Computed values

(100)-oriented triclinic UV3O10 surface (space group P-1), outermost layer 2 O, subsurface O | r²SCAN+U | position of filled surface states above the valence band edge: 0.26 eV | azimuthally averaged tensile surface stress: 2.7 N/m
Ge (germanium), fluorine interstitial defect adjacent to an oxygen interstitial defect (F_{i}–O_{i}) | HSE06 hybrid DFT (remark: shallow levels aren't counted) | highest stable q: 1 e | minimum stable defect charge q: -1 e
CuMg2GaS4 (space group I-42m), N on S's site | r²SCAN with HSE06 band edges (remark: further charges may be stable) | zero-phonon line for electron capture in charge state 0: 1.92 eV | dFC (electron capture, initial charge state 0): 0.30 eV | mean phonon energy of the q → q − 1 electron-capture transition with q = 0: 50 meV | lower-bound estimate of the Huang–Rhys parameter S for electron trapping in charge state 0: 5.9 | classical nonradiative multiphonon (NMP) barrier for electron capture in charge state 0: 2.21 eV | PL peak position for radiative electron capture by the 0 charge state: 1.62 eV
monoclinic In2Te2Se (space group Cc), missing selenium atom (VSe), growth conditions most conducive to defect formation | r²SCAN+rVV10 with HSE06 band edges | formation energy (charge +2, Fermi level at VBM): 0.68 eV | formation energy (charge 0, Fermi level at VBM): 0.61 eV | formation energy (charge -1, Fermi level at VBM): 2.10 eV | formation energy (charge -2, Fermi level at VBM): 3.64 eV
rhombohedral BaCaPdAl (space group R3m) | r²SCAN+rVV10 | V/N: 33.2 Å3/atom
(10-1)-oriented monoclinic ZrTeSeS surface (space group P21/m), outermost layer Se, subsurface Zr | r²SCAN+rVV10 | surface formation energy: 0.35 J/m²
monoclinic BaTi2F10 (space group C2/c), lanthanum incorporated on the barium sublattice (LaBa) | r²SCAN with HSE06 band edges (remark: further charges may be stable; Its formation energy is below zero at every Fermi level, so either the crystal takes up this defect in bulk, or a competing phase that would limit it isn't listed) | transition level ε(+1/0) measured from the VBM: 4.49 eV | transition level ε(+1/0) measured down from the CBM: 1.71 eV
beta-Ca3Al2N4, silicon incorporated on the aluminum sublattice (SiAl) | DD-RSH-CAM | transition level ε(+1/0) measured from the VBM: 4.43 eV | transition level ε(+1/0) measured down from the CBM: 0.06 eV
(10-10)-oriented hexagonal BaSn3O4 surface (space group P-62c), outermost layer Sn, subsurface 2 O and, on the other side, outermost layer Sn, subsurface BaO | r2SCAN meta-GGA | mean E_surf: 0.39 J/m² | average isotropic surface stress (positive = tensile): 0.1 N/m
monoclinic In2Si2O7 (indium pyrosilicate) (space group C2/m), nitrogen incorporated on the oxygen sublattice (NO), Wyckoff position 8j (0.23, 0.16, 0.22), chemical potential limit giving the lowest defect formation energy | r²SCAN with HSE06 band edges (remark: further charges may be stable) | formation energy ΔEf with the Fermi level at the center of the bandgap: 2.60 eV
zinc-blende SiGe (space group F-43m), Sn on Ge's site next to interstitial H, an ordered alloy | HSE06 hybrid DFT | metastable transition level ε(0/-1) measured from the VBM: 0.38 eV | metastable transition level ε(0/-1) measured down from the CBM: 0.71 eV
tetragonal Mg3CdTe4 (space group P-4m2), missing tellurium atom (VTe), Wyckoff position 2g (0, 0.5, 0.63) | r²SCAN+rVV10 with HSE06 band edges | luminescence band width at 300 K for capture of a hole by the defect with charge +1: 0.50 eV
monoclinic HfZrO4 (hafnium zirconate) (space group Pc), scandium incorporated on the hafnium sublattice adjacent to scandium incorporated on the hafnium sublattice (ScHf–ScHf), ordered mixed crystal | r2SCAN meta-GGA | metastable transition level ε(0/-1) measured from the VBM: 0.61 eV | metastable transition level ε(-1/-2) measured from the VBM: 0.36 eV
NiRu3Al4 (space group Pmmm), (001) surface, ending in RuAl over Al | r2SCAN meta-GGA | WF: 4.80 eV
orthorhombic Sr2Si (space group Pnma), Si vacancy | r²SCAN with HSE06 band edges (remark: further charges may be stable) | ZPL energy for hole capture by the +1 charge state: 0.61 eV | lattice reorganization energy λ (h⁺ capture, initial q = +1): 0.15 eV | ⟨ħω⟩ (h⁺ capture, initial q = +1): 19 meV | lower bound on the Huang–Rhys factor S for hole capture in charge state +1: 8.0 | classical NMP hole-capture barrier (initial charge state +1): 0.35 eV | emission maximum assuming radiative hole capture by a center of charge +1: 0.46 eV
trigonal SrCa2O3 (space group P-3m1) | r2SCAN meta-GGA | hull distance: 25 meV/atom | E_coh per atom: 5.53 eV per atom | crystallographic density Dx: 4.02 g/cc